First-principles data

* pentatitanium trisilicide (#193), bound H–vacancy pair, with the vacancy on the Si site,: r²SCAN+rVV10 on rescaled r²SCAN geometries (remark: not checked against measurements) log₁₀(N_vac/N_host) for a trapped H fraction of 0.5 at T = 100 °C -5.7, log₁₀(N_vac/N_host) for a trapped H fraction of 0.5 at T = 400 °C -3.6, log₁₀(N_vac/N_host) for a trapped H fraction of 0.5 at T = 800 °C -2.6
* an extra B atom in amorphous Ru50Ta50, mean over cells, no tunneling: r²SCAN + harmonic transition-state theory (remark: not checked against measurements; one hop may have a higher saddle; an unconverged hop may be higher; a learned potential made the glass; may be off by several orders of magnitude) log10 diff. coeff. (m²/s) at 25 °C -40.5, log10 diff. coeff. (m²/s) at 100 °C -33.7, log10 diff. coeff. (m²/s) at 400 °C -21.6
* porous low-k organosilicate glass (SiCOH) with two methyl groups per three Si atoms (simulated as Si27C18O45H54), reaction Si-O + CH3OH → Si-OCH3 + H-O of one molecule with one Si-O bond, local geometry of one site selected for a low transition state: Si–O 1.61 Å, Si–O–Si 148°, 4 O nearest neighbours at the attacked Si, 2 Si at the leaving O: PBE0-D3(BJ) on r²SCAN+rVV10 geometries (remark: not checked against measurements; the glass is a bond-switching model) pre-reactive complex energy relative to the separated reactants (free molecule and empty glass) -0.27 eV
* F⁻-induced Si–N bond scission in Si(NH2)3-NH2 (a cluster representing silicon nitride) in water, cluster-continuum, 1 added explicit waters, etchant at 1 M, addition–elimination via an adduct: DLPNO-CCSD(T)/CBS//B3LYP-D4 plus ωB97M-V/SMD solvation (remark: this method missed its lab check; the change with temperature is unreliable; with so few waters the barrier may be far off; ωB97M-V's Si-N barriers are far below those from measured etch rates) log10 of the Eyring rate constant per bond (s⁻¹) at 80 °C and 1 M etchant 3.8
* a-InGaZnO (In:Ga:Zn = 1:2:1), In atom (bonded to 5 O at 2.08 to 2.32 Å), quenched structure 5, no defects: r²SCAN with semicore states (remark: such values missed their lab check, which had only other elements; a learned potential made the glass; the sign means little, as η is near 1) ¹¹⁵In quadrupole coupling C_Q (eQV_zz/h) -216 MHz
* amorphous indium gallium oxide with an atomic In:Ga ratio of 1:5, Ga atom (bonded to 5 O at 1.87 to 2.11 Å), quenched structure 6, no defects: LAK on r²SCAN geometries (remark: such values missed their lab check; a learned potential made the glass) ⁷¹Ga QCC (C_Q) 13.0 MHz
* amorphous indium zinc oxide with an atomic In:Zn ratio of 1:1, Zn atom (bonded to 3 O; to 4 O without the defect; 2.40 Å from the defect) at an O vacancy holding one H (charge +1; as H on metal; the missing O was bonded to 1 In and 2 Zn; nearest metals Zn at 1.8 Å, In at 2.1 Å, Zn at 2.4 Å, Zn at 3.4 Å and Zn at 3.5 Å): DFT (r2SCAN) (remark: such values missed their lab check; a learned potential made the glass; the structure isn't a minimum in HSE06) ⁶⁷Zn C_Q 47.2 MHz, η_Q 0.38
* Si3H8* + F* → SiH3SiH2SiH2* + HF* on Mo3Si(110) (Si termination, precovered with 14.8 F per nm²), surface cell area 1.35 nm²: rev-vdW-DF2 (remark: the layer has a lower arrangement that the search missed; the barrier may be too high, as the path starts above the reactants' lowest state; the surface itself rearranges; the layer rearranges into a higher form than its reference, and a lower one may exist; may include a further rebuilding of the surface) transition-state Si–H bond length for the bond being broken 2.04 Å, d_TS(H-F), forming bond 1.24 Å, magnitude of the imaginary vibrational wavenumber at the saddle point, slab kept rigid 1104 1/cm, net QTAIM charge on the adsorbate in the transition state -0.38 e, ZPE correction to the forward barrier -0.05 eV
* nickel disilicide (#225), C at a vacancy of Ni near Ni on Si's site: LAK + defect scattering theory (remark: not checked against measurements; the real crystal may never be dilute in its defects; may depend on the cell's size) residual resistivity increase per at.% of defects, dilute limit 46.1 μΩ cm per at.%
* m-hafnia, substitutional niobium on the hafnium site adjacent to substitutional indium on the hafnium site (Nb_Hf–In_Hf), energetically preferred configuration in each charge state: hybrid DFT (HSE06) (remark: the supercell may bias an open shell's anisotropy; not checked against measurements) thermodynamic transition level ε(+1/0) relative to the valence band maximum at a hydrostatic volumetric strain of -1.5% 0.398 eV, thermodynamic transition level ε(+1/0) relative to the valence band maximum at a hydrostatic volumetric strain of +1.5% 0.418 eV, defect level E(+1/0) − E_v, (001) biaxial strain of -2% 0.441 eV, defect level E(+1/0) − E_v, (001) biaxial strain of +2% 0.415 eV, ε(+1/0) − E_VBM under [100] uniaxial stress at -1% strain 0.415 eV, ε(+1/0) − E_VBM under [100] uniaxial stress at +1% strain 0.391 eV
* an extra Ca atom in borosilicate glass with four B to 15 Si, Fermi level at mid-gap: HSE06 on r²SCAN geometries (remark: not checked against measurements; the glass is a bond-switching model) q of the most stable charge state 2 e
* Ge-Si bond oxidation by H2O2 + HCl in water (SiGe, cluster model GeH(OH)2-SiH3), +3 explicit H2O, [preassociated etchant] = 1 M, stepwise oxidation: LC-ωPBE-D3(BJ)/SMD//B3LYP-D4 (remark: this method missed its lab check; in ωB97M-V/SMD it lies below a neighboring minimum, so is no barrier from that side) Gibbs energy change at 25 °C on going from the separated reactants to transition state 1 (Si-O formation accompanied by 2 H transfers) 55.8 kJ mol⁻¹
* amorphous gallium zinc oxide with an atomic Ga:Zn ratio of 1:1, O atom (bonded to 1 Ga and 2 Zn; to 2 Ga and 2 Zn without the defect; 3.39 Å from the defect) at an O vacancy (charge +2; the missing O was bonded to 2 Ga and 1 Zn; nearest metals Ga at 2.0 Å, Ga at 2.4 Å, Zn at 2.7 Å, Ga at 3.5 Å and Ga at 3.7 Å): DFT (r2SCAN) (remark: such values missed their lab check; a learned potential made the glass) nuclear quadrupole coupling constant C_Q of ¹⁷O -4.88 MHz, η_Q 0.36
* the aqueous cleavage of the Si-Si bond of SiH(OH)-Si on an edge of a ten-atom cage cut from silicon and capped with H, as on a (100) face (a cluster model of silicon) by HF2⁻ with NH4⁺, 3 further explicit waters, etchant at 1 mol/L, its parts already together, associative path: r²SCAN-D4/SMD//B3LYP-D4 (remark: this method missed its lab check; the change with temperature is unreliable) log10 k (Eyring, per bond, k in s⁻¹, 80 °C, 1 M preassociated etchant) 2.0
* gallium(III) arsenide, iron interstitial (Fe_i), charge +1, spin 3/2, about C3v symmetry, nucleus: Ga with 4 As at 2.39 to 2.50 Å and 1 Fe at 2.62 Å, 2.62 Å from the atom with the most spin: DD-PBE0 on HSE06 geometries spin-up minus spin-down electron count in the atom's Voronoi cell 0.002 electrons
* V_O near the a-Hf0.5Zr0.5O2/a-SiO2 interface, 5.4 Å into the amorphous SiO2 from interface 1, total charge 0, reaction: Si-Si + H2 → Si-H + H-Si: r²SCAN + harmonic transition-state theory (remark: one path at one site in one model; the products have a lower arrangement; only H's modes are counted; no tunnelling; not checked against measurements) hydrogen/deuterium rate ratio of the back reaction at 125 °C 2.8, hydrogen/deuterium rate ratio of the back reaction at 400 °C 2.0